First-principles data

Task: estimate the DFT (PBEsol) result for La2InGaC2O2 in P3m1.
Answer: lowest optical phonon at the zone centre (negative if imaginary) 64.67 cm⁻¹